We ran harmonic transition-state theory on RPBE//rev-vdW-DF2 on the reaction Ir(CH2CHCH2)(CO)3* → Ir(CH2CHCH2)(CO)2* + CO* on Ir(111) precovered with 7.4 O per nm² (1.61 nm² cell) (remark: may be too fast, as any rise to the separated fragments isn't counted) and found that its log10(reaction probability per collision from the gas) at 300 °C, site blocking by the layer ignored is -6.9.
We ran harmonic transition-state theory on rev-vdW-DF2 on chd(ads) → cyclo[CH2CHCHCHCHCH](ads) + H(ads) on I-precovered Mo(110) (5.3 I per nm²) (1.12 nm² cell, chd: 1,3-cyclohexadiene) (remark: this method missed its lab check on clean surfaces' barriers; the layer rearranges into a higher form than its reference, and a lower one may exist; any barrier to entering the layer is left out; may be too fast, as any rise to the separated fragments isn't counted) and found that its log10(reaction probability per collision from the gas) at 300 °C, site blocking by the layer ignored is -2.4.
When (CH3)3CNH2* dissociation to CH3C(CH2)(CH3)NH2* and H* on the Rh(111) surface at a Cp precoverage of 1.9 nm⁻² (simulation cell of 1.57 nm² in the surface plane) is calculated with harmonic transition-state theory on rev-vdW-DF2 (remark: this method missed its lab check on clean surfaces' barriers; any barrier to entering the layer is left out; may be too fast, as any rise to the separated fragments isn't counted), the log10(reaction probability per collision from the gas) at 300 °C, site blocking by the layer ignored is -0.4.
We ran harmonic transition-state theory on optB88-vdW//rev-vdW-DF2 on the reaction Ru(CH2CHCH2)2(cod)* → Ru(CH2CHCH2)(CH2CCH2)(cod)* + H* on Ru(0001) precovered with 10.1 H per nm² (1.59 nm² cell, cod: 1,5-cyclooctadiene) (remark: the same calculation in rev-vdW-DF2 missed its lab check on clean surfaces' barriers; the search may have missed a lower arrangement of the layer; any barrier to entering the layer is left out; may be too fast, as any rise to the separated fragments isn't counted) and found that its log10(reaction probability per collision from the gas) at 300 °C, site blocking by the layer ignored is -0.2.